First-principles data

Si at the Σ3 (110) twist grain boundary in bcc W (substituting for W, 4.69 solute atoms per nm²) was studied in LAK + Landauer transport (remark: the same calculation in r2SCAN missed its lab check on pure metals' clean boundaries; the functionals differ widely on the added resistance; may not be converged), where its specific resistance added to the clean boundary's equals -0.27 fΩ m², its specific resistance equals 1.80 fΩ m², its mean electron reflection probability equals 55.7 % and its Landauer conductance per area equals 0.3095 ×10¹⁵ S/m². Within r2SCAN + Landauer transport, Cu at the Σ9 (114)[1-10] symmetric tilt grain boundary in fcc Ir (substituting for Ir, 3.19 solute atoms per nm²) (remark: this method missed its lab check on pure metals' clean boundaries; a lower structure may exist; may not be converged) is found to have a specific resistance added to the clean boundary's of 0.049 fΩ m², a specific resistance of 0.599 fΩ m², a mean electron reflection probability of 55.1 % and a Landauer conductance per area of 0.9202 ×10¹⁵ S/m².